Computed values

1. VMoRu (P4/nmm): r2SCAN meta-GGA absolute value of the nuclear quadrupole coupling constant of molybdenum 1.84 MHz, position of the highest-frequency peak in the molybdenum NQR spectrum 0.552 MHz, Vzz(Ru) -0.94 ×10²¹ V/m², Ru-site field-gradient asymmetry parameter 0.00, absolute value of the nuclear quadrupole coupling constant of ruthenium 10.4 MHz, position of the highest-frequency peak in the ruthenium NQR spectrum 3.12 MHz
2. Ba₄Ag₂O (I4/mmm, #139): r2SCAN meta-GGA real part of the relative permittivity at 633 nm -1.2, Im(ε) at 633 nm 4.8
3. ThVN₃ (P1, #1): r2SCAN meta-GGA atomic volume 11.9 Å3/atom
4. Sr₂ScNpO₆ (P2₁/c, #14): r2SCAN+U average Bader charge of Sr 1.62 e, average Bader charge of Sc 2.10 e, average Bader charge of Np 2.63 e, average Bader charge of O -1.33 e
5. K2CuMgCl5 (Cmc21): r2SCAN+rVV10 convex hull distance ΔE_hull 21 meV atom⁻¹, cohesive energy of the solid 3.50 eV per atom, calculated density 2.67 g/cm^3
6. LiSr₂ScB₄O₁₀ (P2₁/c, #14): r2SCAN meta-GGA average QTAIM atomic volume of Li 3.2 Å³, average QTAIM atomic volume of Sr 16.7 Å³, average QTAIM atomic volume of Sc 8.2 Å³, average QTAIM atomic volume of B 1.5 Å³, average QTAIM atomic volume of O 14.9 Å³
7. W₂As₃ (C2/m, #12): r2SCAN meta-GGA W 5d PDOS at EF (states/eV/W atom) 0.53, As 4s PDOS at EF (states/eV/As atom) 0.016, As 4p PDOS at EF (states/eV/As atom) 0.17
8. CaAu₂SnSe₄ (I222, #23): r2SCAN+rVV10 CB effective mass mn* within the layers 0.34 m_0, electron effective mass mn* (density of states) 0.58 m_0, NC (300 K) 1.1e+19 cm^-3, energy separation to the next conduction band 1.12 eV, mh* 0.75 m_0, effective mass of holes within the layers 0.82 m_0
9. Zr₃IrPd (Cmcm, #63): r2SCAN meta-GGA real part of the relative permittivity at 633 nm -7.2, Im(ε) at 633 nm 20
10. V₃Sb(PO₄)₆ (P1, #1), Mössbauer signal from 121Sb nuclei: r2SCAN meta-GGA antimony isomer shift referenced to InSb 9.75 mm/s, Sb quadrupole coupling constant -0.57 mm/s, Vzz(Sb) 1.29 ×10²¹ V/m², Sb-site field-gradient asymmetry parameter 0.35
11. AcS (Fm-3m): r2SCAN+rVV10 Ac 6d PDOS at EF (states/eV/Ac atom) 0.78, Ac 5f PDOS at EF (states/eV/Ac atom) 0.17, S 3p PDOS at EF (states/eV/S atom) 0.057
12. Ti₂FeRh₉ (P4/mmm, #123): r2SCAN meta-GGA average Bader charge of Ti 1.57 e, average Bader charge of Fe 0.76 e, average Bader charge of Rh -0.43 e
13. Rh₂CoGa (P4/mmm, #123): r2SCAN meta-GGA g(EF) 0.53 per eV per atom
14. Hf2TiFe (Imm2): r2SCAN meta-GGA Hf 5d PDOS at EF (states/eV/Hf atom) 0.64, Ti 3d PDOS at EF (states/eV/Ti atom) 0.79, Fe 3d PDOS at EF (states/eV/Fe atom) 0.41
15. HfRu₆Ga₅ (Cmmm, #65): r2SCAN meta-GGA interband imaginary permittivity ε″ at 0.5 eV 67, interband imaginary permittivity ε″ at 0.75 eV 34, interband imaginary permittivity ε″ at 1 eV 17, interband imaginary permittivity ε″ at 1.25 eV 11, interband imaginary permittivity ε″ at 1.5 eV 8.7, interband imaginary permittivity ε″ at 2 eV 9.4
16. TlAg₂MoCl₈ (P1̄, #2): r2SCAN+U+rVV10 conduction-band effective mass 2.30 m_0
17. Ca3Si5 (Fdd2): r2SCAN meta-GGA volume-normalized absorption cross section of a small nanosphere in water (400–700 nm) 14 μm²/μm³, volume-normalized absorption cross section of a small nanosphere in water (700–1350 nm) 6.1 μm²/μm³
18. Li₂MgPdF₆ (P1, #1): r2SCAN meta-GGA effective mass of holes at an angle of 24° to [101] 6.1 m_0, hole effective mass at 3° from the b axis 26 m_0
19. ZrAuZn (P6̄m2, #187): r2SCAN meta-GGA elastic tensor component C11 254 GPa, elastic tensor component C12 100 GPa, elastic tensor component C13 86.6 GPa, elastic tensor component C33 163 GPa, elastic tensor component C44 35.8 GPa
20. TiTaSn₄ (I4/mcm, #140): r2SCAN meta-GGA absolute value of the nuclear quadrupole coupling constant of tantalum 1051 MHz, position of the highest-frequency peak in the tantalum NQR spectrum 225 MHz, Vzz(Sn) -22.8 ×10²¹ V/m², Sn-site field-gradient asymmetry parameter 0.41
21. Sc₂Co₃Si (P6₃/mmc, #194): r2SCAN meta-GGA worst-axis ρ0λ 37.9 ×10⁻¹⁶ Ω m²
22. Pd₂Au₅In (Pbam, #55): r2SCAN meta-GGA colour parameter L* 80, a* (CIELAB colour) 3, b* (CIELAB color) 5, C* value in CIELAB color space 6
23. K₂CdUS₄ (P2/m, #10): r2SCAN+rVV10 absolute value of the spin moment μS at the U site (SOC included) 1.80 Bohr magnetons, total spin magnetization with SOC 1.91 μB per formula unit
24. TiPd6Cu (P4/mmm): r2SCAN meta-GGA shear modulus 63.0 GPa, Young's modulus 170 GPa, Poisson's ratio 0.35, calculated density 10.7 g/cm^3, bulk modulus of elasticity 186 GPa, universal anisotropic index 1.5